freestanding (101)-oriented tetragonal HfO2 (P42/nmc) thin film with a thickness of 5 cation layers, indexed with a = 3.6 Å, b = 3.6 Å, c = 5.2 Å, coverage of 3 NH3 per 45 Å² on each surface | r²SCAN+rVV10 (remark: the same calculation in HSE06 missed its lab check; it may have no barrier to the lower form; sensitive to the arrangement of H; only metastable; the k-mesh can miss a band edge) | ionisation energy (from the bulk band edge, mean of both faces): 5.22 eV